Task: estimate the PBEsol result for In4As3P (P-43m, No. 215) (uniaxially strained by +2.25% along [001], zero transverse strain).
Answer: strain-induced change in total energy 3.298 meV per atom and uniaxial stress σ (positive in tension) 1.790 GPa

Task: estimate the PET-OMat-S (machine-learned potential) result for Ru5Co3Al8 (Pmmm) (+2.25% shear strain between [010] and [001]).
Answer: strain-induced change in total energy 2.454 meV per atom and σ_shear 2.701 GPa